Computed values

* amorphous SiO2 with 4.1 OH per nm², methoxo(methyl)bis(methylcyclopentadienyl)hafnium adsorbed on a full inhibitor layer of bis(dimethylamino)dimethylsilane (bound by SiMe2(NMe2)2 + H* → SiC4H12N* + C2H7N; 2.1 per nm²), 1.45 nm² cell, gas at 10 Pa: transition-state theory on r2SCAN+rVV10 (remark: not checked against measurements; one patch of a glass that a learned potential made; the slab has a lower form; with estimated vibrations) log10(θ) at adsorption-desorption equilibrium for the intact molecule, 250 °C, reactions ignored -7.0
* clean W(110) surface, (cyclopentadienyl)tris(dimethylamido)hafnium adsorbed on a full inhibitor layer of CF3COOH (bound by CF3COOH → C2OF3* + O* + ½ H2; 3.4 per nm²), 1.48 nm² cell, gas at 10 Pa: transition-state theory on rev-vdW-DF2//r2SCAN+rVV10 (remark: not checked against measurements; the adsorbed precursor is ionized, so this holds only at about one per cell; with estimated vibrations) log10(θ) at adsorption-desorption equilibrium for the intact molecule, 250 °C, reactions ignored -5.1
* bare Ru(0001), tricarbonyl(trimethylenemethane)ruthenium adsorbed on a full inhibitor layer of butylamine (bound by BuNH2 → C4H10N* + ½ H2; 2.5 per nm²), less one molecule per cell,, 1.57 nm² cell, gas at 10 Pa: transition-state theory on rev-vdW-DF2//r2SCAN+rVV10 (remark: not checked against measurements; with estimated vibrations) log10(θ) at adsorption-desorption equilibrium for the intact molecule, 250 °C, reactions ignored 0.0
* amorphous Al2O3 with 7.2 OH per nm², bis(ethylbenzene)molybdenum adsorbed on a full inhibitor layer of bis(dimethylamino)dimethylsilane (bound by SiMe2(NMe2)2 + H* → SiC4H12N* + C2H7N; 1.8 per nm²), 1.11 nm² cell, gas at 10 Pa: transition-state theory on rev-vdW-DF2//r2SCAN+rVV10 (remark: not checked against measurements; crowded by its periodic images; one patch of a glass that a learned potential made; the slab has a lower form; with estimated vibrations) log10(θ) at adsorption-desorption equilibrium for the intact molecule, 250 °C, reactions ignored -8.3
* amorphous Si3N4 with 4.3×10¹⁴ cm⁻² NH2 and 4.3×10¹⁴ cm⁻² NH, pyrrole adsorbed, 1.16 nm² cell, gas at 10 Pa: transition-state theory on rev-vdW-DF2//r2SCAN+rVV10 (remark: not checked against measurements; one patch of a glass that a learned potential made; the slab has a lower form) log10(θ) at adsorption-desorption equilibrium for the intact molecule, 250 °C, reactions ignored -5.8